First-principles data

| compound | space group | method | computed electronic band gap [eV] |
|---|---|---|---|
| Al6As4SbP | Cm | HSE06 | 1.94 |